compound & system & method & remark & result \\
\hline
OH-terminated α-quartz SiO$_{2}$(0001) (geminal silanols, 9.7 OH/nm²) & etch step (*O)2SiF2 + CF4(g) → (*O)SiF3 + *OCF3 (CF4 breaking the Si-O back bond), in-plane cell area of 1.44 nm² & RPBE//r²SCAN+rVV10 & r2SCAN+rVV10 missed its lab check on barriers; a lower path may exist & E(TS) − E(adsorbed reactants) 5.13 eV; relative TS energy (separated reactants = 0) 5.28 eV; reverse activation energy 1.90 eV; overall energy barrier (largest rise from any state to a later one) 5.28 eV \\
Si(111) surface with each topmost Si atom bonded to one H atom & etch step (*Si)SiH2(OH) + H2O(g) → *SiH + SiH2(OH)2(g) (H2O breaking the last Si-Si back bond), in-plane cell area of 1.15 nm² & HSE06-D3(BJ)//r²SCAN+rVV10 with a CCSD(T) cluster correction & r2SCAN+rVV10 missed its lab check on barriers & E(TS) − E(adsorbed reactants) 1.51 eV; relative TS energy (separated reactants = 0) 1.18 eV; reverse activation energy relative to the adsorbed products 2.16 eV \\